Calculated properties

DFT (r2SCAN) run on TiRhCoNi [Pmmm] finished: ρ = 8.907 g/cm^3, average nearest-neighbor distance = 2.594 Å, average distance from Co to its 12 nearest neighbors = 2.606 Å, average distance from Ni to its 12 nearest neighbors = 2.606 Å
DFT (PBEsol) run on KSePS [Cc] finished: ρ = 2.673 g/cm^3, average nearest-neighbor distance = 2.373 Å, cell parameter a = 12.53 Å, b = 6.211 Å, cell parameter along the c axis = 5.936 Å, angle between the a and c axes of the conventional cell = 103.0 degrees
DFT (r2SCAN) run on CdB [R-3m] finished: ρ = 7.521 g/cm^3, average nearest-neighbor distance = 2.248 Å, cell parameter a = 3.154 Å, mean distance between the cadmium site and the 6 closest atoms = 2.676 Å
DFT (r2SCAN) run on PbGe3Si8 [P3m1] finished: ρ = 4.068 g/cm^3, average nearest-neighbor distance = 2.399 Å, cell parameter a = 3.960 Å, cell parameter along the c axis = 19.53 Å, mean distance between the lead site and the 4 closest atoms = 2.578 Å